Simulation summary

cubic K2LiAlF6 in Fm-3m by r²SCAN -> D_calc 3.15 g/cc, E_coh 4.71 eV per atom [expt.: K2LiAlF6 (high-temperature form, P3m1): density = 2.998 g/cm³ (single crystal, X-ray density, X-ray diffraction)]
K2ZnO2 in I4/mmm by r²SCAN -> D_calc 2.92 g/cc, ΔE vs. competing phases 33 meV/atom, E_coh 3.22 eV per atom [expt.: K2ZnO2 (orthorhombic, Ibam): density = 3.36 g/cm³]
Y4CdCl12 in C2/m by r2SCAN+rVV10 -> D_calc 3.50 g/cc, ΔE vs. competing phases 47 meV/atom, E_coh 4.52 eV per atom
orthorhombic barium fluoride in Pnma by r2SCAN+rVV10 -> D_calc 5.54 g/cc, ΔE vs. competing phases -831 meV/atom, E_coh 5.55 eV per atom [expt.: density = 5.409 g/cm³ (orthorhombic); BaF2 (Fm-3m): cohesive energy = 367.4 kcal/mol]
Ba4Cu7Si3P13 in R3c by r²SCAN -> D_calc 4.84 g/cc, E_coh 4.03 eV per atom
KBeF3 (potassium trifluoroberyllate) in Pnma by r2SCAN+rVV10 -> D_calc 2.51 g/cc, ΔE vs. competing phases 4 meV/atom, E_coh 4.90 eV per atom
tetragonal lanthanum oxychloride in P4/nmm by r²SCAN -> D_calc 5.36 g/cc, ΔE vs. competing phases -206 meV/atom, E_coh 6.20 eV per atom [expt.: density = 5.41 g/cm³]
YSn3As4 in Pm-3m by r²SCAN -> D_calc 6.35 g/cc, ΔE vs. competing phases 93 meV/atom, E_coh 3.59 eV per atom, DOS(EF) 0.32 per eV per atom